Relaxed structures from a DFT study of Si on Ga's site at the As core of the Frank partial of vacancy type in GaAs (F-43m)

They can include metastable forms and reference structures, such as a clean host or a free molecule. Learned potentials proposed many of the starting structures, and made any amorphous part.

The defect in the dipole's cell (As308Ga307Si, net moment 1 μB), relaxed in r2SCAN:
616
Lattice="21.3215 -21.2769 -1.8854 20.0624 21.2769 1.9412 0 0 16.0337" pbc="T T T"
Ga 26.29 -11.038 0.031
As 26.293 -8.58 0.034
Ga 28.539 -7.61 0.011
As 33.075 -7.458 0.031
Ga 7.866 -6.642 0.043
As 28.512 -5.202 0.024
Ga 24.01 -4.543 0.042
As 7.913 -4.173 0.032
Ga 30.558 -3.88 0.037
As 35.282 -3.734 0.05
Ga 10.277 -3.625 -0.035
Ga 3.357 -2.958 0.029
As 24.102 -2.108 0.04
Ga 29.545 -1.697 0.039
Ga 26.366 -1.225 0.023
As 3.5 -0.473 0.04
As 37.711 -0.354 0.048
As 19.109 -18.343 0.089
Ga 21.497 -17.58 0.092
As 21.585 -15.117 0.072
Ga 23.943 -14.339 0.06
Ga 16.948 -14.102 0.076
As 23.971 -11.875 0.05
As 17.003 -11.637 0.069
Ga 19.349 -10.948 0.064
Ga 12.432 -10.407 0.076
As 19.38 -8.498 0.062
As 12.447 -7.953 0.087
Ga 21.703 -7.754 0.053
Ga 14.815 -7.394 0.057
Ga 35.275 -6.259 0.053
As 21.709 -5.308 0.053
As 14.848 -4.963 0.059
Ga 17.192 -4.331 0.067
Ga 37.64 -2.85 0.055
As 17.245 -1.91 0.09
Ga 19.56 -1.176 0.068
Ga 12.69 -0.618 0.097
As 12.586 1.72 0.874
Ga 9.469 7.579 1.809
As 7.367 6.184 1.937
As 14.091 7.668 1.93
As 9.535 10.036 1.878
Ga 11.691 11.329 1.91
Ga 27.464 -14.291 2.034
As 27.48 -11.787 2.039
Ga 29.688 -10.615 2.018
As 29.763 -8.154 2.033
Ga 25.153 -7.765 2.041
Ga 31.896 -6.785 2.04
As 25.152 -5.313 2.043
Ga 27.411 -4.383 2.029
As 31.893 -4.275 2.04
As 4.502 -3.842 2.032
Ga 6.89 -3.176 2.042
Ga 34.057 -2.933 2.048
As 27.728 -1.952 2.032
Ga 22.994 -1.248 2.049
As 7.163 -0.671 2.03
As 34.068 -0.304 2.041
Ga 4.816 0.312 2.022
Ga 38.953 0.454 2.05
Ga 31.876 0.994 2.031
As 22.987 1.179 2.046
Ga 25.296 1.953 2.034
As 4.99 2.815 2
As 32.157 3.476 2.022
Ga 7.405 3.607 1.996
Ga 34.543 4.031 2.023
As 25.3 4.36 2.025
As 18.52 4.525 2.036
Ga 27.647 4.925 2.022
Ga 20.815 5.306 2.021
As 34.653 6.517 2.012
As 27.725 7.358 2.006
As 20.847 7.744 1.997
Ga 30.105 7.86 2.008
Ga 23.163 8.48 1.999
Ga 16.336 8.594 1.973
As 30.126 10.316 1.999
As 23.189 10.923 1.984
As 16.31 11.033 1.952
Ga 25.53 11.603 1.989
Ga 18.616 11.87 1.967
As 25.564 14.049 1.978
As 18.64 14.325 1.956
Ga 20.98 15.105 1.967
As 21.047 17.564 1.958
As 22.688 -18.408 2.097
Ga 17.941 -17.491 2.093
As 25.123 -15.15 2.065
As 18.065 -15.012 2.08
Ga 20.426 -14.278 2.077
As 20.481 -11.813 2.068
As 13.549 -11.338 2.07
Ga 22.818 -11.045 2.057
Ga 15.901 -10.718 2.073
As 22.843 -8.586 2.054
As 15.924 -8.268 2.073
As 8.96 -7.573 2.053
Ga 18.27 -7.622 2.068
Ga 11.309 -6.97 2.062
As 18.295 -5.185 2.072
As 11.325 -4.488 2.065
Ga 20.609 -4.454 2.06
Ga 13.733 -4.125 2.066
As 20.687 -2.016 2.063
As 13.706 -1.73 2.073
Ga 16.076 -1.066 2.073
As 16.246 1.334 2.074
Ga 18.519 2.094 2.057
Ga 13.96 5.28 2.123
As 11.555 4.763 2.527
As 12.736 1.495 3.371
As 10.848 6.894 3.683
Ga 12.892 8.287 3.918
As 12.894 10.718 3.927
As 15.151 14.253 3.945
As 17.505 17.6 3.949
As 19.97 20.876 3.946
Ga 26.28 -11.04 4.045
As 26.286 -8.579 4.047
As 12.45 -7.941 4.043
Ga 28.517 -7.579 4.03
As 33.078 -7.463 4.046
As 28.5 -5.181 4.04
Ga 30.558 -3.88 4.043
Ga 3.354 -2.961 4.027
Ga 29.546 -1.697 4.02
Ga 26.367 -1.23 4.047
As 3.499 -0.477 3.998
Ga 1.163 0.396 3.994
As 30.536 0.5 4.039
Ga 35.361 0.516 4.037
As 26.396 1.151 4.048
Ga 21.855 2.02 4.049
Ga 15.034 2.116 4.016
As 8.556 2.609 4.039
As 35.62 3.047 4.032
Ga 3.762 3.648 3.986
As 28.735 4.116 4.045
As 21.903 4.455 4.035
Ga 31.124 4.478 4.039
Ga 24.214 5.192 4.042
Ga 17.424 5.352 4.046
As 31.212 6.935 4.018
Ga 33.576 7.479 4.019
As 24.272 7.621 4.003
As 17.438 7.784 3.992
Ga 26.612 8.274 3.989
Ga 19.735 8.59 4.001
As 26.643 10.707 3.987
As 19.75 11.036 3.978
Ga 29.018 11.245 3.999
Ga 15.132 11.777 3.956
Ga 22.077 11.797 3.985
As 22.12 14.251 3.974
Ga 24.474 14.964 3.983
Ga 17.469 15.132 3.958
Ga 19.874 18.4 3.957
As 19.113 -18.344 4.1
Ga 21.502 -17.584 4.103
As 21.585 -15.12 4.084
Ga 23.942 -14.344 4.074
Ga 16.946 -14.108 4.082
As 23.966 -11.878 4.063
As 17.003 -11.642 4.074
Ga 19.349 -10.949 4.073
Ga 12.438 -10.395 4.059
As 19.381 -8.498 4.07
Ga 21.704 -7.755 4.06
Ga 14.814 -7.373 4.084
Ga 7.863 -6.646 4.06
Ga 35.277 -6.259 4.059
As 21.711 -5.309 4.062
As 14.838 -4.936 4.094
Ga 24.012 -4.543 4.05
Ga 17.185 -4.319 4.073
As 7.902 -4.178 4.063
As 35.283 -3.734 4.05
Ga 37.64 -2.849 4.063
As 24.101 -2.109 4.055
As 17.239 -1.896 4.061
Ga 19.555 -1.164 4.055
Ga 12.696 -0.797 4.123
As 37.711 -0.353 4.053
Ga 8.242 0.104 4.143
As 19.554 1.268 4.09
As 15.164 4.51 4.069
Ga 10.269 -3.652 4.17
Ga 11.026 3.098 4.237
As 10.345 -1.234 4.809
Ga 28.612 1.826 4.8
Ga 9.552 7.345 5.798
As 9.599 9.891 5.839
As 7.349 6.148 5.903
As 13.997 7.529 5.945
Ga 11.685 11.32 5.929
Ga 27.496 -14.311 6.048
As 27.491 -11.803 6.038
Ga 29.716 -10.659 5.963
As 29.775 -8.182 6.009
Ga 31.895 -6.784 6.045
Ga 27.41 -4.376 6.048
As 31.892 -4.27 6.049
As 4.469 -3.854 6.04
As 27.747 -1.948 6.046
As 34.128 -0.336 6.049
Ga 4.666 0.333 6.026
Ga 31.935 0.873 6.04
Ga 25.218 1.914 6.04
As 4.955 2.817 5.995
As 32.155 3.412 6.03
Ga 7.375 3.6 6.012
Ga 34.528 4.021 6.034
As 25.334 4.343 6.03
Ga 27.667 5.06 6.026
Ga 20.802 5.294 6.044
As 34.651 6.509 6.025
As 27.711 7.457 6.013
As 20.856 7.736 6.001
Ga 30.107 7.881 6.015
Ga 16.249 8.523 5.986
Ga 23.169 8.481 6.005
As 30.133 10.334 6.007
As 23.19 10.921 5.991
As 16.285 10.984 5.965
Ga 25.534 11.583 5.997
Ga 18.593 11.847 5.978
As 25.564 14.035 5.99
As 18.629 14.309 5.965
Ga 20.971 15.097 5.973
As 21.043 17.558 5.962
As 22.697 -18.407 6.114
Ga 17.939 -17.49 6.101
As 25.139 -15.15 6.077
As 18.062 -15.01 6.089
Ga 20.423 -14.277 6.085
As 20.48 -11.813 6.077
As 13.539 -11.318 6.076
Ga 22.815 -11.043 6.067
Ga 15.9 -10.731 6.078
As 22.842 -8.584 6.064
As 15.926 -8.286 6.076
Ga 25.151 -7.76 6.052
As 8.975 -7.58 6.063
Ga 18.267 -7.622 6.074
Ga 11.359 -7.096 6.075
As 25.152 -5.309 6.054
As 18.287 -5.184 6.076
As 11.409 -4.669 6.081
Ga 20.602 -4.457 6.065
Ga 13.741 -4.011 6.098
Ga 6.836 -3.174 6.059
Ga 34.072 -2.95 6.056
As 20.655 -2.021 6.068
As 13.849 -1.564 6.135
Ga 22.968 -1.257 6.056
Ga 16.197 -1.029 6.085
As 6.92 -0.648 6.077
Ga 38.961 0.452 6.059
As 22.937 1.171 6.052
As 16.045 1.375 6.128
Ga 18.379 2.113 6.078
As 18.499 4.538 6.071
Ga 13.888 5.082 6.071
As 12.11 3.433 6.372
As 10.372 -1.191 7.338
Ga 28.613 1.828 7.274
As 10.704 6.876 7.848
Ga 12.82 8.214 7.933
As 12.879 10.672 7.938
Ga 26.29 -11.039 8.046
Ga 28.539 -7.61 8.027
As 28.512 -5.202 8.041
As 7.913 -4.172 8.049
Ga 10.277 -3.62 7.981
Ga 3.357 -2.958 8.046
Ga 26.365 -1.224 8.039
Ga 8.314 0.203 7.964
Ga 1.163 0.397 8.035
As 30.534 0.501 8.039
As 26.397 1.156 8.034
As 8.587 2.816 8.034
As 35.62 3.045 8.038
Ga 3.777 3.649 8.005
As 28.734 4.123 8.012
As 21.911 4.452 8.046
Ga 31.124 4.479 8.018
Ga 24.219 5.191 8.019
As 31.212 6.937 8.018
Ga 33.573 7.493 8.023
As 24.269 7.62 8.015
As 17.447 7.783 7.985
Ga 26.61 8.271 8.034
Ga 19.742 8.587 7.994
As 26.64 10.703 8.013
As 19.75 11.032 7.982
Ga 29.013 11.243 8.011
Ga 15.111 11.767 7.958
Ga 22.076 11.792 7.991
As 22.112 14.246 7.981
As 15.145 14.25 7.953
Ga 24.462 14.955 7.987
Ga 17.465 15.132 7.965
As 17.507 17.602 7.956
Ga 19.88 18.403 7.965
As 19.995 20.88 7.956
As 19.109 -18.343 8.107
Ga 21.497 -17.58 8.109
As 21.585 -15.117 8.089
Ga 23.943 -14.339 8.077
Ga 16.948 -14.102 8.093
As 23.971 -11.875 8.067
As 17.003 -11.637 8.086
Ga 19.349 -10.948 8.08
Ga 12.432 -10.407 8.093
As 26.293 -8.581 8.05
As 19.38 -8.496 8.077
As 12.448 -7.952 8.104
Ga 21.702 -7.753 8.069
As 33.076 -7.461 8.055
Ga 14.815 -7.39 8.074
Ga 7.867 -6.641 8.06
Ga 35.275 -6.261 8.071
As 21.708 -5.307 8.069
As 14.846 -4.957 8.074
Ga 24.009 -4.542 8.058
Ga 17.188 -4.32 8.085
Ga 30.558 -3.88 8.053
As 35.282 -3.735 8.068
Ga 37.64 -2.851 8.073
As 24.1 -2.107 8.055
As 17.237 -1.897 8.109
Ga 29.545 -1.697 8.052
Ga 19.553 -1.169 8.086
Ga 12.689 -0.598 8.104
As 3.499 -0.473 8.059
As 37.711 -0.355 8.065
Ga 35.361 0.515 8.061
As 19.558 1.263 8.054
Ga 21.858 2.018 8.057
Ga 10.691 4.369 8.116
As 15.103 4.522 8.131
Ga 17.377 5.355 8.081
Ga 14.943 2.118 8.231
As 12.588 1.739 8.878
Ga 9.472 7.572 9.811
As 14.092 7.662 9.938
As 9.536 10.029 9.895
Ga 11.69 11.325 9.938
Ga 29.686 -10.617 10.031
As 29.763 -8.156 10.049
Ga 27.41 -4.383 10.044
As 4.505 -3.839 10.049
As 27.727 -1.952 10.047
As 7.169 -0.662 10.049
Ga 4.815 0.313 10.041
Ga 31.876 0.994 10.047
Ga 25.295 1.953 10.049
As 4.982 2.815 10.026
As 32.158 3.476 10.038
Ga 7.393 3.609 10.032
Ga 34.543 4.031 10.04
As 25.3 4.359 10.039
Ga 27.646 4.925 10.037
Ga 20.813 5.306 10.05
As 7.364 6.184 9.955
As 34.653 6.517 10.029
As 27.725 7.358 10.022
As 20.845 7.743 10.011
Ga 30.105 7.86 10.024
Ga 23.162 8.48 10.015
Ga 16.335 8.593 9.977
As 30.127 10.316 10.016
As 23.189 10.923 10
As 16.309 11.031 9.967
Ga 25.53 11.603 10.006
Ga 18.615 11.869 9.982
As 25.564 14.05 9.995
As 18.639 14.324 9.972
Ga 20.98 15.105 9.983
As 21.047 17.564 9.975
As 22.685 -18.408 10.117
Ga 17.94 -17.491 10.11
As 25.122 -15.15 10.083
As 18.065 -15.012 10.097
Ga 20.426 -14.278 10.094
Ga 27.462 -14.289 10.051
As 20.481 -11.813 10.084
As 27.477 -11.786 10.056
As 13.549 -11.338 10.086
Ga 22.817 -11.045 10.073
Ga 15.901 -10.717 10.089
As 22.843 -8.586 10.07
As 15.924 -8.266 10.089
Ga 25.152 -7.765 10.057
As 8.961 -7.573 10.069
Ga 18.27 -7.621 10.082
Ga 11.31 -6.969 10.077
Ga 31.893 -6.782 10.058
As 25.152 -5.313 10.059
As 18.294 -5.183 10.085
As 11.325 -4.487 10.08
Ga 20.608 -4.453 10.076
As 31.892 -4.273 10.057
Ga 13.732 -4.117 10.081
Ga 6.893 -3.172 10.058
Ga 34.056 -2.933 10.065
As 20.686 -2.016 10.077
As 13.7 -1.72 10.086
Ga 22.994 -1.248 10.064
Ga 16.072 -1.063 10.104
As 34.068 -0.304 10.057
Ga 38.952 0.454 10.067
As 22.986 1.18 10.061
As 16.241 1.337 10.121
Ga 18.515 2.094 10.082
As 18.516 4.525 10.07
Ga 13.958 5.274 10.146
As 11.552 4.758 10.516
As 12.736 1.484 11.4
As 10.835 6.876 11.696
Ga 12.878 8.259 11.914
Ga 28.516 -7.58 12.045
Ga 3.355 -2.962 12.045
Ga 29.544 -1.696 12.036
As 3.499 -0.478 12.016
Ga 1.162 0.395 12.011
As 35.619 3.048 12.048
Ga 3.758 3.648 12.01
As 31.212 6.935 12.034
Ga 33.577 7.479 12.036
As 24.273 7.621 12.019
As 17.441 7.789 12.002
Ga 26.614 8.275 12.005
Ga 19.744 8.592 12.016
As 12.897 10.696 11.956
As 26.644 10.707 12.004
As 19.751 11.037 11.994
Ga 29.019 11.246 12.015
Ga 15.131 11.77 11.97
Ga 22.079 11.798 12.001
As 15.15 14.248 11.963
As 22.122 14.253 11.99
Ga 24.476 14.967 12
Ga 17.468 15.129 11.974
As 17.504 17.598 11.966
Ga 19.873 18.398 11.974
As 19.969 20.875 11.964
As 19.111 -18.344 12.118
Ga 21.499 -17.584 12.121
As 21.584 -15.12 12.101
Ga 23.941 -14.343 12.091
Ga 16.946 -14.108 12.099
As 23.964 -11.877 12.08
As 17.003 -11.642 12.091
Ga 26.278 -11.039 12.061
Ga 19.349 -10.95 12.088
Ga 12.438 -10.395 12.075
As 26.284 -8.578 12.064
As 19.381 -8.499 12.085
As 12.45 -7.941 12.059
Ga 21.704 -7.756 12.076
As 33.077 -7.464 12.061
Ga 14.814 -7.373 12.099
Ga 7.864 -6.647 12.075
Ga 35.277 -6.26 12.075
As 21.712 -5.31 12.077
As 28.499 -5.182 12.055
As 14.838 -4.935 12.108
Ga 24.013 -4.545 12.066
Ga 17.187 -4.326 12.091
As 7.903 -4.179 12.078
Ga 30.556 -3.879 12.058
As 35.282 -3.735 12.067
Ga 37.64 -2.85 12.08
As 24.102 -2.11 12.07
As 17.244 -1.905 12.08
Ga 19.558 -1.17 12.073
Ga 26.368 -1.231 12.063
Ga 12.696 -0.806 12.149
As 37.71 -0.353 12.07
As 30.536 0.501 12.056
Ga 35.361 0.516 12.053
As 26.397 1.15 12.063
As 19.56 1.262 12.107
Ga 21.861 2.017 12.067
Ga 15.012 2.099 12.069
As 8.58 2.618 12.07
As 28.736 4.117 12.06
As 15.146 4.518 12.149
As 21.914 4.452 12.053
Ga 31.125 4.478 12.055
Ga 24.223 5.192 12.059
Ga 17.438 5.364 12.083
Ga 10.27 -3.657 12.186
Ga 8.254 0.108 12.165
Ga 11.06 3.116 12.238
As 10.347 -1.241 12.829
Ga 28.613 1.826 12.817
Ga 9.545 7.349 13.815
As 7.347 6.15 13.921
As 9.595 9.892 13.855
Ga 11.68 11.319 13.945
Ga 29.713 -10.659 13.98
As 29.773 -8.182 14.024
Ga 4.67 0.333 14.043
As 4.963 2.817 14.013
As 32.154 3.412 14.047
Ga 7.385 3.605 14.036
As 25.341 4.341 14.046
Ga 27.672 5.06 14.042
As 34.651 6.509 14.042
As 14.002 7.503 13.969
As 27.711 7.457 14.03
As 20.86 7.736 14.017
Ga 30.108 7.882 14.032
Ga 16.28 8.521 14.006
Ga 23.174 8.482 14.022
As 30.134 10.334 14.024
As 23.191 10.922 14.007
As 16.282 10.981 13.982
Ga 25.536 11.584 14.014
Ga 18.595 11.844 13.995
As 25.565 14.035 14.007
As 18.628 14.306 13.982
Ga 20.971 15.095 13.99
As 21.043 17.557 13.979
As 22.697 -18.407 14.129
Ga 17.938 -17.49 14.118
As 25.139 -15.15 14.093
As 18.062 -15.01 14.106
Ga 20.422 -14.277 14.102
Ga 27.495 -14.309 14.067
As 20.479 -11.812 14.094
As 27.489 -11.801 14.055
As 13.539 -11.318 14.093
Ga 22.814 -11.042 14.084
Ga 15.899 -10.731 14.095
As 22.842 -8.583 14.081
As 15.925 -8.287 14.092
Ga 25.15 -7.76 14.069
As 8.974 -7.58 14.079
Ga 18.268 -7.627 14.091
Ga 11.359 -7.098 14.092
Ga 31.892 -6.78 14.058
As 25.152 -5.309 14.071
As 18.29 -5.191 14.092
As 11.41 -4.672 14.098
Ga 20.604 -4.461 14.082
Ga 27.41 -4.376 14.064
As 31.89 -4.267 14.064
Ga 13.743 -4.018 14.115
As 4.47 -3.854 14.057
Ga 6.837 -3.175 14.073
Ga 34.072 -2.95 14.072
As 20.66 -2.026 14.084
As 27.747 -1.948 14.063
Ga 22.972 -1.26 14.072
Ga 16.201 -1.048 14.104
As 6.922 -0.65 14.09
As 34.128 -0.335 14.066
Ga 38.961 0.452 14.076
Ga 31.936 0.872 14.057
As 22.944 1.167 14.068
Ga 25.223 1.913 14.057
Ga 18.392 2.102 14.097
Ga 34.528 4.021 14.051
As 18.52 4.53 14.087
Si 13.944 5.113 14.096
Ga 20.821 5.295 14.06
As 13.852 -1.572 14.157
As 16.058 1.359 14.151
As 12.183 3.559 14.365
Ga 28.614 1.828 15.291
As 10.372 -1.197 15.358
As 10.695 6.897 15.872
As 12.886 10.665 15.943
Ga 8.314 0.202 15.982
As 8.628 2.821 16.036
Ga 3.779 3.648 16.019
As 28.735 4.123 16.03
Ga 31.125 4.479 16.036
Ga 24.229 5.191 16.035
As 31.212 6.937 16.035
Ga 33.573 7.493 16.04
As 24.271 7.62 16.032
As 17.456 7.791 16.011
Ga 12.81 8.208 15.972
Ga 19.754 8.59 16.013
As 26.64 10.703 16.03
As 19.752 11.034 16.001
Ga 29.013 11.243 16.028
Ga 15.113 11.768 15.978
Ga 22.078 11.793 16.008
As 22.113 14.246 15.998
As 15.146 14.25 15.969
Ga 24.463 14.955 16.004
Ga 17.466 15.132 15.982
As 17.507 17.602 15.973
Ga 19.88 18.403 15.982
As 19.995 20.88 15.973
Ga 1.164 0.397 16.05
As 30.535 0.501 16.056
Ga 35.361 0.515 16.078
As 26.398 1.155 16.052
As 19.569 1.256 16.07
Ga 21.867 2.015 16.073
As 35.619 3.045 16.055
As 21.924 4.45 16.06
As 15.097 4.535 16.089
Ga 17.401 5.368 16.077
Ga 26.612 8.271 16.051
Ga 14.924 2.102 16.224
Ga 10.71 4.408 16.164
